DFT results

According to DFT (r2SCAN), MnCo5Al6 [Cmmm, #65] has a magnetic polarization J of 0.14 T and a spin polarization at EF of -50 %.